First-principles data

formula  system  theory  remark  transition level above valence band of amorphous ZrO2 (0/-1) [eV]  transition level below conduction band of amorphous ZrO2 (0/-1) [eV]  transition level above valence band of amorphous Al2O3 (0/-1) [eV]  transition level below conduction band of amorphous Al2O3 (0/-1) [eV]
extra O atom at an interstitial site near the amorphous ZrO$_{2}$/amorphous Al$_{2}$O$_{3}$ interface  depth 1.2 Å in a-Al$_{2}$O$_{3}$ from interface 2, q = 0: 1 Al, 1 O and 1 Zr neighbours, q = -2: 2 Al and 1 Zr neighbours  HSE06 hybrid DFT  one site in one model; a metastable level; this method missed its lab check  2.60  2.46  2.25  3.19